First-principles data

## freestanding (010)-oriented antipolar Pbca ZrO2 thin film with a thickness of 6 cation layers, indexed in a 10.1 × 5.3 × 5.1 Å basis, double-sided replacement of oxygen with NH, 2 per side per 51 Å² cell
r²SCAN+rVV10 results
remark: not checked against measurements; the bare film is only metastable
energy per O-to-NH exchange on the clean film by reaction with NH3 and loss of H2O (products minus reactants): 0.935 eV